Compound & Symmetry & System & Theory & Density of states within about 0.4 eV of the Fermi level [states/eV per atom] \\
\hline
trigonal Bi2RuZr6 & P31m & neutral antisite Zr on the Bi sublattice, 27-atom host supercell & vdW-DF2 & 1.032 \\
Y3Zn4Al7 & C2/m & Hg substituting for Zn (9-fold site), 1 in 12 & r2SCAN+SOC & 0.340 \\
monoclinic ordered Mg2.5Zn0.5In & C2/m & neutral antisite In on the Mg sublattice (next to 4 In, 6 Mg and 2 Zn), 32-atom host supercell & HSE12s & 0.338 \\
monoclinic Pd2AsTe & P21/c & Ge-for-As substitution, on 1 of 8 sublattice sites & PBEsol & 0.463 \\